Calculated properties

* CaAg2GeS4 (I222, #23), (100) surface plane, 13.5 Å film: BEEF-vdW (remark: doubtful: it includes the strain energy of another functional's geometry) surface energy σ 0.14 J/m^2
* La5NiTe2 (Pbam, #55), (100) surface plane, 12.1 Å film: HSE06 (remark: doubtful: it includes the strain energy of another functional's geometry) surface energy σ 0.62 J/m^2
* CsH (P6_3/mmc, #194), (10-10) surface plane, 11.2 Å film: PBEsol surface energy σ 0.18 J/m^2
* CoCu7 (P2_1/m, #11), (010) surface plane, 5.0 Å film: r2SCAN (remark: doubtful: the cell isn't fully relaxed) surface energy σ 1.86 J/m^2
* BaHg2 (Imma, #74), (110) surface plane, 10.8 Å film: BEEF-vdW (remark: doubtful: it includes the strain energy of another functional's geometry) surface energy σ 0.43 J/m^2
* La4InTe3 (I4/mmm, #139), (100) surface plane, 6.4 Å film: r2SCAN surface energy σ 0.53 J/m^2
* YSc2PtGa3Ge2 (Amm2, #38), (010) surface plane, 5.9 Å film: r²SCAN+SOC (remark: doubtful: it includes the strain energy of another functional's geometry) surface energy σ 1.07 J/m^2
* zircon-type ScAsO4, (110) surface plane, 9.5 Å film: MACE-MPA-0 (machine-learned potential) surface energy σ 0.73 J/m^2
* CdZn2SeTe2 (I-4m2, #119), (100) surface plane, 8.6 Å film: PET-OMat-S (machine-learned potential) surface energy σ 0.20 J/m^2
* AuAg (Imma, #74), (001) surface plane, 10.1 Å film: EAM (force field) surface energy σ 1.04 J/m^2
* Cs2PbBr4 (C2/m), (100) surface, 18.7 Å film: HSE06 surface energy σ 0.12 J/m^2
* YAgS2 (C2), (100) surface, 16.6 Å film: r²SCAN+D3(BJ)-ATM surface energy σ 0.74 J/m^2